* PtCo7Ge7Si (Cm), -1% biaxial strain in the (010) plane: r2SCAN+rVV10 E_strain 2.072 meV/atom, mean in-plane stress σ_∥ (positive = tensile) -2.208 GPa
* tetragonal NiCoTiSi6 (I4mm), +4.5% uniaxial strain along [100], other dimensions held: DFT (PBE) E_strain 17.57 meV/atom, tension-positive uniaxial stress 8.981 GPa
* VWS2Te2, two-dimensional crystal, +1.5% biaxial strain in its plane: PET-OMat-S (machine-learned potential) E_strain 5.594 meV/atom, avg. in-plane σ_2D (tension > 0) 1.744 N/m
* orthorhombic SnMgSiO5 (Amm2), +1.6% uniaxial strain along [001]: rigid-ion Morse (force field) E_strain 1.432 meV/atom, tension-positive uniaxial stress 2.494 GPa
* Pd3Cu (Cmmm), -1.6% biaxial strain in the (001) plane: DFT (PBEsol) (remark: doubtful) E_strain 7.154 meV/atom
* trigonal HgCdS2 (P3m1), +2.4% biaxial strain in the (10-10) plane: PET-MAD-S 1.6 (machine-learned potential) E_strain 6.628 meV/atom, mean in-plane stress σ_∥ (positive = tensile) 1.728 GPa
* rhombohedral AlCu7 (R-3m), -2.4% biaxial strain in the (11-20) plane, other dimensions held: PET-MAD-S 1.6 (machine-learned potential) E_strain 14.11 meV/atom, mean in-plane stress σ_∥ (positive = tensile) -8.382 GPa
* tetragonal PtRuMn6N2 (P4/mmm), +0.75% biaxial strain in the (001) plane: MACE-MPA-0 (machine-learned potential) E_strain 1.058 meV/atom, mean in-plane stress σ_∥ (positive = tensile) 1.944 GPa
* trigonal Re2CaBaH18 (P-3m1), +2.4% uniaxial strain along [0001]: PET-OMat-S (machine-learned potential) E_strain 1.011 meV/atom, tension-positive uniaxial stress 1.508 GPa
* Sc2InAl3N6 (Cm), -4.5% biaxial strain in the (001) plane: PET-OMat-S (machine-learned potential) E_strain 48.43 meV/atom, mean in-plane stress σ_∥ (positive = tensile) -15.02 GPa
* orthorhombic ZrHf3O8 (Amm2), +1% uniaxial strain along [001]: DFT (PBEsol) E_strain 0.904 meV/atom, tension-positive uniaxial stress 3.018 GPa
* monoclinic Ga3InO6 (Cm), +2.25% uniaxial strain along [010]: GFN1-xTB (tight binding) E_strain 3.377 meV/atom, tension-positive uniaxial stress 3.988 GPa